Formula	Space group	Functional	Calculated band gap [eV]
Sn3PtS7Te	R3m	rev-vdW-DF2	0.27